Simulation summary

HSE06+D3(BJ) gives a neutral titanium-on-platinum antisite defect in Pt2TiS2Se4 [P-3m1] (36-atom cell, from the pure elements) (remark: doubtful: it includes the strain energy of another functional's geometry) a formation energy of -1.82 eV.
DFT (r2SCAN) gives HfNi2Si2 [I4/mmm] a density of states within about 0.4 eV of the Fermi level of 0.526 states/eV per atom.
rVV10 gives TcNa2I6 [R-3] a density of states within about 0.2 eV of the Fermi level of 1.218 states/eV per atom, a shear modulus (Hill average) of 7.69 GPa, a Young's modulus (Hill average) of 20.34 GPa, an elastic constant C11 of 29.49 GPa, an elastic constant C12 of 15.19 GPa and an elastic constant C13 of 13.14 GPa.
hybrid DFT (HSE06) gives AuKBr3(100) [C2/m] (21.5 Å film) a computed band gap of 1.15 eV.
DFT (r2SCAN) predicts that a neutral carbon interstitial defect in CuIrMg4 [P4/mmm] (24-atom cell) has a density of states within about 0.4 eV of the Fermi level of 0.281 states/eV per atom.
r2SCAN+rVV10 gives a 2D form of AsSe2 [C2/m] (1 layer) an electron affinity of 4.12 eV.
DFT (r2SCAN) predicts that the (010) surface of Y5S6 [C2/m] (5.8 Å film) (remark: doubtful: the average over energy may be far from the value at the Fermi level itself, and can even change the other way) has a density of states within about 0.2 eV of the Fermi level of 0.394 states/eV per atom.
hybrid DFT (HSE06) gives TlRb2Cl5 [I4mm] a computed band gap of 3.48 eV.
SG4 predicts that MoNb10(001) [C2/m] (18.5 Å film) has a work function of 3.73 eV.
rVV10 predicts that an arsenic-for-sulfur substitution (site 2 of 8) in ZrHf4S8Te2 [P3m1] (1 in 24) has a density of states within about 0.4 eV of the Fermi level of 0.247 states/eV per atom.
HISS gives a (10-10)-oriented slab of GaPdMg (about 8 Å thick (on the ordered crystal's own axes), with Al for the outermost Ga) a computed band gap of 0.00 eV.
r2SCAN+SOC gives Al9Sc2Mg [P4/mmm] a density of states within about 0.4 eV of the Fermi level of 0.350 states/eV per atom.
AFQMC predicts that Al2Si2SO5 [Cm] has a cohesive energy of 5.929 eV/atom.
DFT (r2SCAN) gives Sb substituting for Te in MgHgSeTe [Pmm2] (1 in 8) a lattice constant a of 4.455 Å, a lattice constant b of 4.452 Å, a lattice constant c of 6.272 Å, a mean distance from the doped site to its 4 nearest neighbours of 2.747 Å and a change in volume per atom of 0.037 %.
DFT (PBEsol) gives a (101) film of Sr3Ca4 (about 9 Å thick ({710} on the underlying cubic axes)) a lattice constant a of 4.561 Å, a lattice constant b of 30.63 Å, a mean distance to the nearest neighbour of 3.803 Å and a height between the outermost atoms of 8.162 Å.
PBEsol+D3(BJ) gives wurtzite-derived Mg2SbN3(100) [Cmc2_1] (15.4 Å film) a computed smallest direct gap of 1.550 eV.